DFT results

Compound; Space group; Method; Mean imaginary part of the interband dielectric function from 800 to 2500 nm
SnZn3Sb3; R-3; r2SCAN+rVV10; 29
BiZr2P; P6_3/mmc; r2SCAN meta-GGA; 34
Sc6As3TeS2; C2/m; r2SCAN meta-GGA; 5.0
Zn2CuPd6; Fmmm; r2SCAN meta-GGA; 25
ScNbSb; Pnma; r2SCAN meta-GGA; 28
AlZn2PtY4; R-3m; r2SCAN meta-GGA; 30
Zn2Au5Mg; Fmm2; r2SCAN meta-GGA; 38
InAg5La6; Cmmm; r2SCAN meta-GGA; 32
Pd5ZnP; P4/mmm; r2SCAN meta-GGA; 32
Al3ZnAc; I4mm; r2SCAN meta-GGA; 41
Y4RuSe3; Cmmm; r2SCAN meta-GGA; 6.1
D024 TiPd3; P63/mmc; r2SCAN meta-GGA; 30
Bi2MgSc; R3m; r2SCAN+rVV10; 9.6
SnScLa2C; P4/mmm; r2SCAN meta-GGA; 18
PtPd2Ca2; Immm; r2SCAN meta-GGA; 30
Ga2CuRu; Cmme; r2SCAN meta-GGA; 26